Crystal & Case & Functional & Remark & Result \\
\hline
hydroxylated monoclinic ZrO$_{2}$($\bar{1}$11), with 4.5 bridging OH per nm² & reaction O-H* + ZnEt2 → O-ZnEt* + C2H6 (first ligand exchange), 1.33 nm² supercell & HSE06-D3(BJ)//r²SCAN+rVV10 & r2SCAN+rVV10 missed its lab check on barriers; a higher saddle may lie on the way; a lower path may exist & activation barrier (from the adsorbed state) 1.07 eV; transition-state energy (relative to the separated reactants) -0.63 eV; reverse barrier (from the adsorbed products) 1.02 eV; overall barrier (largest rise from any state to a later one, desorption included) 1.07 eV \\
thermally activated atomic layer deposition of Ni$_{2}$Si via a Ni(PF$_{3}$)$_{4}$–Si$_{3}$H$_{8}$ pulse sequence on (100)-oriented, nickel-terminated δ-Ni$_{2}$Si (unit cell with b < a < c) & doses: 10 Pa for 2 s then 100 Pa for 10 s, with 5 s purges & a mean-field microkinetic model on r²SCAN+rVV10//rev-vdW-DF2 (worse than guessing on published processes) & this model missed its lab check; growth from the precursor alone may be false; saturation is unsure, as dense layers rebuild the surface; unlimited, CVD-like growth from an endless supply of gas, off the film's composition; the precursor alone deposits more if its residues can form a compound; not yet steady & net Ni growth per cycle (400 °C) 1.4 atoms/nm²; net Si growth per cycle (400 °C) 2.9 atoms/nm² \\